Formula; Space group; Case; Theory; Remark; Result
Cl2 adsorbed on bare Ge(100), with buckled dimers (p(2×2)); -; coverage 0.78 per nm², reacted: split into 2 × Cl (on Ge), 1 Cl-Cl bond opened; HSE06-D3//r²SCAN+rVV10; the same calculation in r2SCAN+rVV10 missed its lab check; energy change on reactive adsorption of the gas-phase molecule (negative if exothermic) -4.51 eV
adatom of O on free-standing monolayer MoS2 (2H) under 2% biaxial compression; -; -; rev-vdW-DF2; not checked against measurements; binding energy of the free neutral atom to the sheet (positive if bound) 3.62 eV
amorphous 4:1:1 indium-gallium-zinc oxide; -; metal atom (of those within 4 Å) whose 1s level changes most at an O vacancy (charge +2); HSE06 ΔSCF on r²SCAN geometries; "not checked against measurements; a learned potential made the glass; most sites include a lasting rearrangement of the glass"; site-to-site variation (1σ) in the In 3d core-level shift across the 13 sites where the atom in question is In 0.42 eV
the gas-phase dissociative ionization e⁻ + Mo(CO)4(PMe3) → Mo(CO)4 + PMe3⁺ + 2 e⁻; -; -; PBE0-D3(BJ)//ωB97X-D3(BJ); not checked against measurements; thermochemical threshold E_th(0 K) 9.53 eV
single argon atom on a pristine suspended single-layer 1H-MoSe2 membrane; -; -; transition-state theory on rev-vdW-DF2 on r²SCAN+rVV10 geometries; "not checked against measurements; rough, by a factor of ten or more; no tunnelling"; "log10 of the through-sheet barrier-crossing rate (s⁻¹ per pore, from the gas phase at 1 bar, 25 °C) -172.1; log10 of the through-sheet barrier-crossing rate (s⁻¹ per pore, from the gas phase at 1 bar, 400 °C) -73.2"
neutral Si atom interacting with a neutral Tc atom in vacuum; -; lowest state found, E(AB) − E(A) − E(B); scalar-relativistic LDA; not checked against measurements; "pair interaction energy at an interatomic distance of 0.2 Å 10910.8 eV; pair interaction energy at an interatomic distance of 0.25 Å 6678.6 eV; pair interaction energy at an interatomic distance of 0.3 Å 4366.4 eV; pair interaction energy at an interatomic distance of 0.35 Å 3024.5 eV; pair interaction energy at an interatomic distance of 0.4 Å 2172.6 eV; pair interaction energy at an interatomic distance of 0.45 Å 1560.1 eV"
one extra H2O molecule (intact or dissociated into two OH groups) in amorphous In-Ga-Zn-O (In:Ga:Zn = 2:1:1); -; at a site beside a void where it rests at charge 0 as a whole molecule, with O bonded to Zn at 2.11 Å; HISS; "a learned potential made the glass; not checked against measurements, and a related check on crystals missed; one site in one model"; total energy of the two-hydroxyl configuration minus that of the molecular configuration -0.17 eV
a (001) superlattice of perovskite SrTiO3 and BaZrO3; -; 2 and 2 cation planes in turn, stress-free, space group Pc, pseudocubic axes a ≤ b; r²SCAN+rVV10; not checked against measurements; "lattice constant a 4.089 angstrom; lattice constant b 4.089 angstrom; length of lattice vector c 4.023 angstrom; volume per formula unit 67.25 Å3; mean interoctahedral B–X–B bond angle 167.3 degrees; maximum deviation of the cell angles from 90° 0.3 degrees"
GaInO4Zn; P2/m; vacancy–Al defect pair (v_Zn–Al_Zn), Ga and Zn ordered in rows, charge -1, atom: O with 3 In at 2.09 to 2.10 Å, 2.0 Å from the defect; r²SCAN ΔSCF; such values missed their lab check; "O 1s core-level shift relative to the same site in the perfect crystal -1.17 eV; ΔE_B(O 1s) relative to the perfect-crystal O site average -1.40 eV; initial-state O 1s binding-energy shift with respect to the corresponding site in the pristine crystal -1.11 eV; ΔE_B(O 1s) due to final-state effects (vs. the same site in the pristine host) -0.06 eV"
neutral C atom interacting with a neutral Bi atom in vacuum; -; lowest state found, E(AB) − E(A) − E(B); scalar-relativistic PBE0; not checked against measurements; "pair interaction energy at an interatomic distance of 0.2 Å 7898.2 eV; pair interaction energy at an interatomic distance of 0.25 Å 4933.4 eV; pair interaction energy at an interatomic distance of 0.3 Å 3235.8 eV; pair interaction energy at an interatomic distance of 0.35 Å 2195.5 eV; pair interaction energy at an interatomic distance of 0.4 Å 1545.3 eV; pair interaction energy at an interatomic distance of 0.45 Å 1121.0 eV"
SiH2Br2(ads) on Mo3Si(110) with Si termination; -; -; optB88-vdW//rev-vdW-DF2; "the same calculation in rev-vdW-DF2 missed its lab check; some starts fell apart, so it may be short-lived"; "surface binding energy of the adsorbate, E_b (negative if bound) -1.56 eV; formation energy (gas-phase references: HBr, SiH4, H2) -3.13 eV"
β-N4Si3; -; P–C defect pair (P_Si–C_N), charge -1, spin 1/2, on the N site with 3 Si at a mean 1.74 Å, about Cs symmetry, nucleus: Si with 4 N at 1.74 to 1.77 Å, 3.02 Å from the atom with the most spin; PBEsol on HSE06 geometries; this charge is never the stable one; atomic spin population (Voronoi partitioning) 0.009 electrons
Si vacancy with added 2 H near the interface of SiO2 on Si(001) (model 3); -; 3.4 Å from interface 1 on the Si side; r²SCAN; "one site in one model; one charge is only metastable; includes a wider rearrangement of the stack; the same calculation in HSE06 missed its lab check"; thermodynamic charge-state transition energy (+1/0) from the top of the silicon valence band -0.36 eV
adsorbed Si3H8 on the Si-terminated (011) facet of PtSi (axes chosen so that b < a < c); -; -; detailed balance with unit sticking on rev-vdW-DF2; this method missed its lab check on binding energies; "common logarithm of the desorption rate coefficient k_des in s⁻¹ at 200 °C 11.8; common logarithm of the desorption rate coefficient k_des in s⁻¹ at 300 °C 12.5; common logarithm of the desorption rate coefficient k_des in s⁻¹ at 400 °C 13.0"
Pt cluster of 4 atoms on the hydroxylated α-Al2O3(0001) surface, with 15.3 bridging OH per nm²; -; putative global minimum, unreacted with the surface; HSE06+D3(BJ)//r²SCAN+rVV10; the same calculation in r2SCAN+rVV10 missed its lab check; "island binding energy per atom with respect to well-separated adatoms (> 0 if bound) 1.38 eV; cohesive energy per atom of the adsorbed cluster, including its bonding to the surface, vs. free atoms (positive = bound) 3.17 eV; fragmentation energy into adsorbed clusters of 2 and 2 atoms 2.82 eV"
precursor complex in the gas-phase ligand metathesis of RuCl4 with SiH3N(CH3)2 yielding Ru(N(CH3)2)Cl3 and SiH3Cl; -; multiplicity: singlet; PBE0-D3(BJ)//ωB97X-D3(BJ); "not checked against measurements; a ground state's spin is unsure"; enthalpy relative to the separated reactants at 298 K -82.7 kJ mol⁻¹
gas-phase dissociative ionization e⁻ + ReMe3 → ReMe2 + CH3⁺ + 2 e⁻; -; -; B2GP-PLYP-D3(BJ)//ωB97X-D3(BJ); not checked against measurements; thermochemical threshold E_th(0 K) 12.40 eV
tetragonal (P42/nmc) ZrO2 with Yb on 12.5% of the cation sites and compensating vacancies on 3.12% of the O sites; -; stress-free, one quasi-random Zr28Yb4O62 cell; HSE; not checked against measurements; mean electronic dielectric constant 4.60
Gd+Ta co-substituted Hf0.5Zr0.5O2 with the tetragonal P42/nmc structure (cation-site fractions: 6.25% Gd, 6.25% Ta); -; σ = 0, single SQS configuration, Hf14Zr14Gd2Ta2O64; r²SCAN+rVV10; -; "mass density 8.448 g/cm³; ω_eff of the polar phonons 190 cm-1"
Sr-substituted polar orthorhombic HfO2 with Sr on 6.25% of cation sites and 3.12% of the O sites vacant to compensate it; -; (001) growth plane, 0% biaxial strain, disorder represented by a single quasi-random Hf30Sr2O62 supercell; DFT-LDA; not checked against measurements; "a 5.206 angstrom; b 4.981 angstrom; unit-cell dimension along the c axis 5.046 angstrom"
V_O near an interface of Hf0.5Zr0.5O2/SiO2/Si(001); -; 0.1 Å into the amorphous Hf0.5Zr0.5O2 from interface 2, the first interface of SiO2 with Hf0.5Zr0.5O2, total charge 0, reaction: the O vacancy + H2 → 2 H on its cations; r²SCAN+rVV10; "one path at one site in one model; not checked against measurements"; "ΔE‡ (forward) 0.13 eV; activation energy of the reverse reaction 1.79 eV; energy of the final state relative to the initial state -1.66 eV"
gaseous GaH2(OSiMe3); -; name: dihydrido(trimethylsiloxo)gallium; ωB97M-V//ωB97X-D3(BJ); -; "Ga(4p) character of the attached electron's orbital at the anion's equilibrium geometry 64 %; Ga(4s) character of the attached electron's orbital at the anion's equilibrium geometry 16 %; H(1s) character of the attached electron's orbital at the anion's equilibrium geometry 11 %; O(2p) character of the attached electron's orbital at the anion's equilibrium geometry 5 %; weight of the relaxed anion's excess-electron orbital outside the span of the occupied free-atom shells 4 %; r_rms of the extra electron's orbital in the relaxed anion 2.0 angstrom"
aniline adsorbed on bare AlN(10-10); -; undissociated, 1.08 molecules/nm²; r²SCAN+rVV10; -; "net atoms-in-molecules (Bader) charge on the adsorbate -0.08 e; E_vac(after adsorption) − E_vac(before adsorption) -1.19 eV"
molecule of O2 occupying an interstice in an amorphous oxide of In and Ga in the atomic ratio 1:2; -; averaged over sites neighbouring voids; HISS; "a learned potential made the glass; not checked against measurements, and a related check on crystals missed"; "(0/2-) thermodynamic transition level below the conduction band edge 1.21 eV; (0/-) thermodynamic transition level below the conduction band edge 1.37 eV; (-/2-) thermodynamic transition level below the conduction band edge 1.06 eV"